TiNbFe [Imma]
functional: HISS
wavenumber of the lowest-lying optical phonon at the Brillouin zone centre (negative if imaginary): 44.01 cm⁻¹

Y3InSc2N6 [P-3m1]
functional: PET-OMAD-S+D3(BJ) (machine-learned potential)
wavenumber of the lowest-lying optical phonon at the Brillouin zone centre (negative if imaginary): 79.61 cm⁻¹
orientation-averaged phonon thermal conductivity at 300 K: 10.54 W m-1 K-1
κ_lat ⊥ c at 300 K: 11.61 W m-1 K-1
c-axis component of the lattice thermal conductivity tensor at 300 K: 8.408 W m-1 K-1
average lattice thermal conductivity of the isotopically pure crystal at 300 K: 10.54 W m-1 K-1

NbTe2Br2 [P-1], +4.5% isotropic strain within the (001) plane
functional: PET-OMat-S+D3(BJ) (machine-learned potential)
wavenumber of the lowest-lying optical phonon at the Brillouin zone centre (negative if imaginary): 54.61 cm⁻¹

AlB2-type HfB2 [P6/mmm], -1.5% axial strain in the [11-20] direction
functional: hybrid DFT (HSE06)
wavenumber of the lowest-lying optical phonon at the Brillouin zone centre (negative if imaginary): 452.8 cm⁻¹